Relaxed structures from a DFT study of the reaction O-H* + Si2Cl6 → O-Si(SiCl3)Cl2* + HCl (first ligand exchange; SiCl3 = trichlorosilyl) on hydroxylated monoclinic ZrO2(-111), with 2.3 terminal OH, 2.3 bridging OH and 2.3 H2O per nm²

They can include metastable forms, forms that only their symmetry keeps from distorting, and reference structures, such as a clean host or a free molecule. Many lattices were held, and may come from another functional. Learned potentials proposed many of the starting structures, and made any amorphous part.

A slab (5 Cl, 23 H, 84 O, 2 Si and 36 Zr atoms), relaxed in r2SCAN+rVV10 with the first 54 atoms held:
150
Lattice="11.9703 0 0 -4.9808 11.1149 0 0 0 30" pbc="T T F"
H 5.86 0.413 6.001
H 0.212 4.119 6
H 6.529 7.819 6
H 2.756 1.686 6.136
H 9.077 5.382 6.142
H 3.428 9.094 6.138
O 3.111 2.58 6.241
H 2.304 3.185 6.204
O -2.541 6.278 6.242
H 8.622 6.88 6.203
O 3.781 9.988 6.242
H 2.974 10.592 6.203
O 6.649 0.411 6.551
O 0.999 4.117 6.552
O 7.317 7.815 6.551
H 7.423 2.475 6.791
H 1.771 6.178 6.792
H -3.879 9.885 6.791
O 7.936 3.178 7.227
O 2.284 6.882 7.227
O -3.366 10.587 7.227
O 10.723 0.509 7.805
O 5.073 4.215 7.805
O -0.578 7.92 7.805
O 4.259 0.51 7.94
O -1.391 4.214 7.941
O 4.928 7.92 7.941
Zr 9.599 2.321 8.351
Zr 3.822 2.596 8.441
Zr 3.948 6.026 8.35
Zr -1.828 6.301 8.441
Zr -1.702 9.731 8.35
Zr 4.492 10.006 8.441
O 8.315 0.715 8.514
O 2.665 4.42 8.515
O -2.986 8.125 8.513
Zr 6.312 0.16 8.612
O 1.773 2 8.566
Zr 0.662 3.864 8.612
O 8.094 5.704 8.568
Zr 6.982 7.569 8.612
O 2.442 9.41 8.565
Zr 0.514 0.441 8.912
Zr 6.834 4.146 8.912
Zr 1.183 7.85 8.912
O 5.869 2.146 9.228
O 0.219 5.851 9.228
O 6.539 9.556 9.228
O -0.573 2.288 9.497
O 5.747 5.994 9.497
O 0.096 9.698 9.497
O 8.567 3.174 9.825
O 2.917 6.88 9.825
O -2.733 10.584 9.825
O 3.773 2.884 10.502
O -1.882 6.6 10.494
O 4.439 10.284 10.489
O 6.671 0.212 10.885
O 1.023 3.903 10.883
O 7.342 7.605 10.878
O 0.22 0.331 11.046
O 0.886 7.745 11.049
O 6.544 4.034 11.051
Zr 5.508 2.046 11.401
Zr -0.136 5.754 11.402
Zr 6.194 9.446 11.398
O 4.249 0.459 11.673
Zr -0.26 2.34 11.656
O -1.407 4.166 11.652
Zr 6.061 6.049 11.668
O 4.924 7.862 11.679
Zr 0.409 9.759 11.684
O 9.72 1.738 11.829
Zr 8.592 3.57 11.84
O 4.083 5.435 11.829
Zr 2.934 7.261 11.848
O -1.562 9.148 11.847
Zr -2.712 10.963 11.853
Zr 8.477 0.134 12.06
Zr 2.819 3.856 12.083
Zr -2.832 7.557 12.085
O 1.785 1.853 12.446
O 2.447 9.265 12.44
O 8.098 5.568 12.453
O 1.66 5.706 12.609
O -3.986 9.402 12.609
O 7.298 1.998 12.653
O 4.597 3.01 13.01
O -1.085 6.719 12.983
O 5.249 10.416 12.97
O -0.275 2.683 13.673
O 6.049 6.35 13.713
O 0.423 10.118 13.729
O 8.878 3.618 13.983
O 3.254 7.315 14.003
O -2.389 11.009 14.024
O 8.127 0.032 14.191
O 2.46 3.752 14.21
O -3.203 7.435 14.242
Zr 1.476 1.759 14.584
Zr 7.806 5.447 14.611
Zr 2.164 9.156 14.595
Zr 7.657 1.993 14.786
O 0.235 0.183 14.917
O -0.007 5.164 14.898
Zr 2.008 5.716 14.861
O 6.33 8.872 14.941
Zr -3.637 9.423 14.868
Zr -1.138 6.995 15.037
O 0.922 7.572 14.975
Zr 5.18 10.716 15.02
O 5.676 1.469 15.084
Zr 4.505 3.305 15.056
O 6.599 3.846 15.108
Zr -1.288 3.583 15.152
Zr 5.035 7.287 15.179
Zr -0.64 10.974 15.234
O 9.674 1.713 15.53
O 4.057 5.387 15.541
O -1.581 9.049 15.527
O 3.246 1.727 15.64
O -2.4 5.38 15.691
O 3.946 9.118 15.661
O 0.379 2.741 16.244
O 6.713 6.447 16.284
O 1.195 10.133 16.263
H 0.893 3.485 16.642
H 7.224 7.15 16.727
O 7.587 0.957 16.9
O 1.614 5.182 16.87
O -3.975 9.203 16.928
O 5.869 10.716 17.214
H 0.324 6.198 17.274
O -0.464 6.824 17.253
H 6.684 10.116 17.264
H 11.188 0.493 17.38
O 4.869 3.482 17.371
H 5.406 4.28 17.49
H 2.379 5.144 17.455
H -3.2 9.227 17.5
H 8.086 1.453 17.568
H -0.117 7.676 17.551
Si 1.516 11.001 17.646
Cl 4.307 0.052 17.944
H 5.246 2.806 17.97
Cl 2.95 7.671 18.341
Si 2.424 9.488 19.19
Cl 6.554 1.49 19.389
Cl 4.077 10.178 20.146
Cl 0.975 9.025 20.553

A slab (5 Cl, 23 H, 84 O, 2 Si and 36 Zr atoms), relaxed in r2SCAN+rVV10 with the first 54 atoms held:
150
Lattice="11.9703 0 0 -4.9808 11.1149 0 0 0 30" pbc="T T F"
H 5.86 0.413 6.001
H 0.212 4.119 6
H 6.529 7.819 6
H 2.756 1.686 6.136
H 9.077 5.382 6.142
H 3.428 9.094 6.138
O 3.111 2.58 6.241
H 2.304 3.185 6.204
O -2.541 6.278 6.242
H 8.622 6.88 6.203
O 3.781 9.988 6.242
H 2.974 10.592 6.203
O 6.649 0.411 6.551
O 0.999 4.117 6.552
O 7.317 7.815 6.551
H 7.423 2.475 6.791
H 1.771 6.178 6.793
H -3.879 9.885 6.791
O 7.936 3.178 7.227
O 2.284 6.882 7.227
O -3.366 10.587 7.227
O 10.723 0.509 7.805
O 5.073 4.215 7.805
O -0.578 7.92 7.805
O 4.259 0.51 7.94
O -1.391 4.214 7.941
O 4.928 7.92 7.941
Zr 9.599 2.321 8.351
Zr 3.822 2.596 8.441
Zr 3.948 6.026 8.35
Zr -1.828 6.301 8.441
Zr -1.702 9.731 8.35
Zr 4.492 10.006 8.441
O 8.315 0.715 8.514
O 2.665 4.42 8.515
O -2.986 8.125 8.513
Zr 6.312 0.16 8.611
O 1.773 2 8.566
Zr 0.662 3.865 8.612
O 8.094 5.705 8.568
Zr 6.982 7.569 8.611
O 2.442 9.41 8.565
Zr 0.514 0.441 8.912
Zr 6.833 4.146 8.912
Zr 1.183 7.851 8.912
O 5.869 2.146 9.228
O 0.219 5.851 9.228
O 6.539 9.556 9.228
O -0.573 2.288 9.497
O 5.747 5.994 9.497
O 0.096 9.698 9.497
O 8.567 3.174 9.825
O 2.917 6.88 9.825
O -2.733 10.584 9.825
O 3.776 2.901 10.49
O -1.873 6.611 10.504
O 4.445 10.314 10.49
O 6.677 0.2 10.875
O 1.025 3.92 10.887
O 7.35 7.608 10.882
O 6.541 4.041 11.05
O 0.219 0.335 11.052
O 0.893 7.743 11.053
Zr 5.524 2.041 11.398
Zr -0.147 5.756 11.411
Zr 6.194 9.456 11.399
O 4.248 0.458 11.643
O -1.408 4.16 11.633
O 4.915 7.867 11.624
Zr -0.257 2.354 11.674
Zr 6.064 6.055 11.655
Zr 0.412 9.759 11.663
Zr 8.592 3.555 11.85
Zr 2.944 7.28 11.838
Zr -2.713 10.965 11.845
O 9.745 1.733 11.866
O 4.083 5.448 11.852
O -1.558 9.142 11.855
Zr 8.471 0.142 12.077
Zr 2.828 3.849 12.067
Zr -2.825 7.559 12.102
O 1.787 1.865 12.43
O 8.105 5.567 12.445
O 2.452 9.279 12.446
O 7.312 1.996 12.608
O 1.662 5.713 12.641
O -3.986 9.405 12.607
O 4.56 2.99 12.98
O -1.085 6.67 13.025
O 5.214 10.365 12.988
O -0.231 2.766 13.706
O 6.07 6.446 13.685
O 0.428 10.131 13.692
O 8.927 3.614 14.005
O 3.268 7.343 13.988
O -2.372 11.035 13.997
O 8.119 0.051 14.242
O 2.472 3.749 14.236
O -3.192 7.47 14.258
Zr 1.509 1.747 14.568
Zr 7.823 5.464 14.57
Zr 2.169 9.184 14.599
O 0.222 0.19 14.79
Zr 2.031 5.746 14.791
Zr 7.677 2.039 14.859
O 6.555 3.903 14.879
O 0.918 7.603 14.948
Zr -3.618 9.456 14.869
O 5.665 1.488 14.966
Zr 4.515 3.302 15.03
O 6.351 8.885 15.043
Zr 5.189 10.725 15.035
O 0.085 5.157 15.111
Zr -1.118 7.04 15.102
Zr -1.269 3.587 15.221
Zr 5.048 7.305 15.165
Zr -0.595 11 15.179
O 9.722 1.685 15.533
O -1.563 9.095 15.516
O -2.4 5.407 15.644
O 4.012 5.405 15.554
O 3.262 1.694 15.698
O 3.93 9.102 15.703
O 0.401 2.566 16.268
O 6.676 6.363 16.279
O 1.103 10.18 16.258
H 1.614 10.884 16.699
H 7.21 6.964 16.82
O 7.341 1.826 16.924
H 0.896 3.086 16.912
O -3.869 9.515 16.935
O 1.767 5.863 17.061
H 11.216 0.688 17.233
O 5.24 3.364 17.218
H 0.903 6.341 17.239
O 5.932 10.881 17.201
H 6.052 2.76 17.263
H 5.593 4.263 17.308
O -0.671 6.828 17.263
H 6.781 10.328 17.268
H 8.127 1.843 17.482
H -3.098 9.428 17.503
H 2.447 6.181 17.665
Cl -1.595 4.011 18.22
Si -1.35 6.093 18.483
Cl 8.764 6.812 18.974
Cl 1.305 7.871 20.017
Si 0.075 6.265 20.34
Cl 1.262 4.608 20.489
Cl -0.913 6.53 22.097
